DFT results

| crystal | space group | system | functional | remark | result |
|---|---|---|---|---|---|
| a-SiO₂ (4.1 OH/nm²) | - | methoxo(methyl)bis(methylcyclopentadienyl)hafnium adsorbed on a full inhibitor layer of butylphosphonic acid (bound by BuPO3H2 + OH* → PC4H10O3* + H2O; 3.4 per nm²), lateral cell area: 1.45 nm² | transition-state theory on rev-vdW-DF2//r2SCAN+rVV10 | not checked against measurements; one patch of a glass that a learned potential made; the slab has a lower form; with estimated vibrations | activation energy of non-dissociative desorption at 250 °C (Arrhenius) 0.73 eV; log10 of the rate coefficient for molecular desorption in s⁻¹ at 150 °C 10.0; log10 of the rate coefficient for molecular desorption in s⁻¹ at 250 °C 11.7; log10 of the rate coefficient for molecular desorption in s⁻¹ at 350 °C 12.8 |
| a-HfO₂ (6.7 OH/nm²) | - | reaction O-[C5H13O2Si]* + HfCp(NMe2)3 → O-Hf(C5H5)(NMe2)2* + [C5H13O2Si]NMe2* (HfCp(NMe2)3 = (cyclopentadienyl)tris(dimethylamido)hafnium) at a full inhibitor layer of trimethoxy(propyl)silane (bound by Si(nPr)(OMe)3 + H* → SiC5H13O2* + CH4O; 2.5 per nm²), less one molecule per cell,, lateral cell area: 1.19 nm² | rev-vdW-DF2//r2SCAN+rVV10 | not checked against measurements; a higher saddle may lie on the way; an unconfirmed saddle; one patch of a glass that a learned potential made | TS energy relative to separated reactants 1.21 eV; E_a from the adsorbed state 2.14 eV |
| aqueous cleavage of the Si-O bond of Si(OH)2-O in the ring Si(OH)2O(Si(OH)2O)3 (a cluster model of SiO2) by H3PO4 | - | plus 3 explicit H2O, etchant conc. 1 M, proceeding associatively | r2SCAN-D4/SMD//B3LYP-D4 | this method missed its lab check | Gibbs energy of activation at 25 °C taken as the largest increase from the reactants or any preceding minimum 68.9 kJ/mol; log10 of the Eyring rate constant per bond (s⁻¹) at 25 °C and 1 M etchant 0.7 |
| the reaction Si3H8* + Br* → SiH3SiH2SiH2* + HBr* on Si-terminated tetragonal MoSi2(112) | - | - | harmonic transition-state theory on rev-vdW-DF2 | this method missed its lab check on barriers | log10 of the forward rate coefficient in s⁻¹ per surface site at 200 °C, for unit coverages of the reactants -0.3; log10 of the forward rate coefficient in s⁻¹ per surface site at 300 °C, for unit coverages of the reactants 1.9; log10 of the forward rate coefficient in s⁻¹ per surface site at 400 °C, for unit coverages of the reactants 3.4; lg(k_rev/s⁻¹) at 300 °C, site-normalised, unit coverages 7.2 |
| alpha-Ga2O3 | R-3c | La on Ga's site, in the growth that favours it most, with chemical potentials relative to the elements of -4.66 eV for La and -0.17 eV for Ga | r2SCAN with HSE06 band edges + a polaron self-interaction correction | not checked against measurements | formation energy E_f of the defect with charge +1 for a Fermi level at the top of the valence band 1.87 eV |
| reaction Mo((CH3)3CNH)((CH3)3CN)(NH2)* → Mo((CH3)3CN)(NH2)* + (CH3)3CNH* on Mo/N-terminated β-Mo2N(001) | - | - | harmonic transition-state theory on RPBE//rev-vdW-DF2 | the program warned about an electronic state | log10(k_f/s⁻¹) at 200 °C 8.4; log10(k_f/s⁻¹) at 300 °C 9.3; log10(k_f/s⁻¹) at 400 °C 10.0; lg(k_rev/s⁻¹) at 300 °C, site-normalised, unit coverages 7.7 |
| gaseous PdH⁻ | - | anion of: palladium monohydride | ωB97M-V//ωB97X-D3(BJ) | - | ground state multiplicity M 1 |
| COOH adsorbed on Ni/Si-terminated NiSi(111) | - | - | RPBE//rev-vdW-DF2 | the same calculation in rev-vdW-DF2 missed its lab check | formation energy E_f with respect to gaseous H₂O, CH₄ and H₂ 1.82 eV |
| aqueous-phase reaction H₂O + Si(NH₂)₃(NHSi(OH)₃) → Si(OH)(NH₂)₃ + Si(OH)₃(NH₂) | - | solutes in molecular (undissociated) form, 1 M in pure water, implicit solvation only | r2SCAN-D4/SMD//B3LYP-D4 | checked against only a few measurements | G(products) − G(reactants) at 25 °C -38.0 kJ/mol |
| polycrystalline fcc Cu interconnect line with 2 nm of nonconducting liner | - | 2:1 depth:width trench, 295 K, diffuse surface scattering, grain length = wire width | LAK + a Boltzmann-Landauer line model | not checked against measurements; some of the line model's inputs missed their lab checks; the grain boundaries' resistance may not be converged; the grain boundaries' resistance may depend on the cell | linear resistance (R per unit length) of the line in a 10 nm wide trench 1130 Ω/μm; linear resistance (R per unit length) of the line in a 15 nm wide trench 252 Ω/μm; linear resistance (R per unit length) of the line in a 20 nm wide trench 98.0 Ω/μm; linear resistance (R per unit length) of the line in a 50 nm wide trench 7.23 Ω/μm |
| amorphous indium gallium zinc oxide (In:Ga:Zn = 2:1:1 in atomic ratio) with interstitial hydrogen | - | simulation cell of 171 atoms, sample ID 7 | DD-PBE0 + transition-state theory with r2SCAN prefactors | a learned potential made the glass; the activation energy is too high, to judge by measurements | activation energy of the defect diffusion coefficient, charge +1, 100–400 °C 1.18 eV; log10 of the diffusion prefactor in cm²/s (charge +1, 100 to 400 °C) -0.9 |
| the aqueous conversion of [Ce(HO2)(H2O)6]²⁺ (distorted square antiprismatic, doublet, ligand bound by 1 O and 1 OH, protonated at coordinated O) to [Ce(HO2)(H2O)7]²⁺ (capped square antiprismatic, doublet, ligand bound by 1 O and 1 OH, protonated at coordinated O) | - | balanced by liquid water; ligand, in any protonation state: peroxide | ωB97M-V/SMD//B3LYP-D4 with no outer waters | not checked against measurements | ΔG°(25 °C) -3.0 kJ/mol |
| a single Pd adatom on Ta(110) | - | - | r2SCAN+rVV10 | this method missed its lab check on barriers | surface migration energy by the hopping mechanism, easiest direction 0.521 eV |
| CHCHCHC adsorbed on the Al/Ni-terminated NiAl(110) surface | - | - | r2SCAN+rVV10//rev-vdW-DF2 | the same calculation in rev-vdW-DF2 missed its lab check | formation energy relative to CH₄(g) and H₂(g) 5.76 eV |
| amorphous mixed oxide of indium, gallium and zinc in the atomic proportions 1:3:2 | - | O atom (neighbours Ga at 1.94 Å (which has 4 O), Ga at 1.94 Å (4 O), Zn at 2.11 Å (4 O), In at 2.24 Å (5 O); 3.72 Å from the defect) at an O vacancy (charge +2; the missing O was bonded to 2 In, 1 Ga and 1 Zn; nearest metals Ga at 2.1 Å, In at 2.3 Å, Zn at 2.5 Å, In at 2.7 Å and Ga at 3.6 Å), broadening = 1 eV, energy calibrated to expt. ZnO peak | LAK with a full core hole on r2SCAN geometries | not checked against measurements; a learned potential made the glass; includes a lasting rearrangement of the glass | σ_peak (O K-edge absorption, 1st of 3 peaks) 1.29 Mb; peak absorption cross section at the oxygen K edge (2nd peak out of 3) 0.82 Mb; O K-edge absorption cross section at the 3rd of 3 peaks 0.42 Mb |
| [Fe(NH₃)₅(H₂O)]3+ in water | - | octahedral, S = 1/2 | ωB97M-V/SMD//B3LYP-D4 with no outer waters | - | lowest Wiberg bond order from Fe to ammonia 0.39; highest Wiberg bond order from Fe to ammonia 0.46; Wiberg index of the iron–water bond 0.29 |
| Ge | Fd3̄m | compression ∥ [110], all other σ_ij = 0 | DFT (r2SCAN) | - | strain perpendicular to both the compression axis and [001] at 0.8% axial shortening 0.0 %; strain perpendicular to both the compression axis and [001] at 2% axial shortening 0.1 %; strain perpendicular to both the compression axis and [001] at 4% axial shortening 0.1 %; strain perpendicular to both the compression axis and [001] at 6% axial shortening 0.3 %; strain perpendicular to both the compression axis and [001] at 8% axial shortening 0.3 %; strain perpendicular to both the compression axis and [001] at 10% axial shortening 0.6 % |
| Si–N bond cleavage in SiF₃-NHSiH₃ (a silicon nitride cluster model) by OH⁻ with N(CH₃)₄⁺ in aqueous solution | - | associative mechanism, 3 additional explicit waters, preformed etchant complex at 1 mol/L | LC-ωPBE-D3(BJ)/SMD//B3LYP-D4 | this method missed its lab check | complexation free energy at 25 °C (reactant complex minus separated reactants) 6.6 kJ/mol; Gibbs free energy of the first transition state (Si-O bond formation and H transfer) relative to the separated reactants at 25 °C 21.3 kJ/mol; G(first intermediate, adduct) − G(separated reactants) at 25 °C -78.2 kJ/mol; G(TS2) − G(separated reactants) for H transfer at 25 °C -18.5 kJ/mol; Gibbs energy ΔG of the 2nd intermediate (addition complex) relative to the infinitely separated reactants at 25 °C -23.7 kJ/mol; Gibbs free energy of the third intermediate (adduct) relative to the separated reactants at 25 °C -36.4 kJ/mol |
| amorphous Si₃N₄, surface groups: 4.3 NH₂/nm² + 4.3 NH/nm² | - | reaction [C5H9O2]* + MoCl5 → Cl* + [C5H9O2]MoCl4 at a full inhibitor layer of pivalic acid (bound by tBuCOOH + NH2* → C5H9O2* + NH3; 3.4 per nm²), less one molecule per cell,, 1.16 nm² surface unit cell, gas-phase pressure of 10 Pa | transition-state theory on HSE06-D3(BJ)//r2SCAN+rVV10 | not checked against measurements; its edge-sharing tetrahedra may be unusually reactive; its electronic state is in doubt; one patch of a glass that a learned potential made; the slab has a lower form; with estimated vibrations | log10 of the rate constant from the adsorbed state in s⁻¹ at 400 °C -10.8 |
| amorphous indium gallium zinc oxide (In:Ga:Zn = 2:3:1 in atomic ratio) with interstitial hydrogen | - | simulation cell of 174 atoms, sample ID 4 | hybrid DFT (HSE06) | a learned potential made the glass; not checked against measurements; the RPA puts such levels lower in energy | (+1/-1) CTL below the CBM (minimum-energy site for each charge, hydridic H only at -1) -0.89 eV; thermodynamic (+1/-1) level measured downwards from the conduction band minimum, with the site optimized separately for each charge state -0.56 eV |
| O at the Σ5 (210)[001] symmetric tilt grain boundary in fcc Ir | - | one solute atom per 0.83 nm² | DFT-PBEsol | only its sign in r2SCAN was checked against measurements; a lower, rearranged form isn't counted; the fracture surfaces are metastable | change in ideal work of separation per segregant atom, Rice-Wang thermodynamic model, segregant at its most favourable site on either fracture surface (negative if embrittling) -2.95 eV |
| N2H4 adsorbed on TiN(111), with a full layer of O in the places of the next N | - | coverage 1.08 per nm², intact | rev-vdW-DF2 | not checked against measurements; an idealized termination | binding energy to the surface (negative if bound) -0.87 eV |
| second intermediate along the pathway by which H₃PO₄ breaks the Ge–O bond of Ge(OH)₃-OGeH₃ (a cluster representing GeO₂) in water | - | 3 further explicit waters, etchant at 1 mol/L, associative path; at this point: adduct | ωB97M-V/SMD//B3LYP-D4 | - | Wiberg bond index (WBI) for the Ge-O bond to the departing group 0.40; net atomic charge of the germanium centre from intrinsic atomic orbitals 1.74 e; IAO atomic charge on the departing O atom -0.78 e |
| Si(001)-2×1 surface with a single subsurface Ge atom beneath the reactive site, otherwise clean | - | reaction SiH2* → SiH* + H* (decomposition of an adsorbed fragment; the group's H moves to a surface Si atom that is two bonds from its site) bridging the two atoms of one dimer (Si and Si), 2.36 nm² slab cell | HSE06-D3(BJ)//r2SCAN+rVV10 | r2SCAN+rVV10 missed its lab check on barriers; the path was followed in a higher electronic state | activation energy 1.18 eV; backward reaction barrier 1.04 eV |